tetragonal CaMnFeAs2 (I-4m2), (100) face, 5.7 Å thick film by SevenNet-l3i5 (machine-learned potential) => surface formation energy 1.0 J/m^2
orthorhombic PdNi3 (Pmmm), (110) face, 8.3 Å thick film by MACE-MPA-0 (machine-learned potential) => surface formation energy 1.8 J/m^2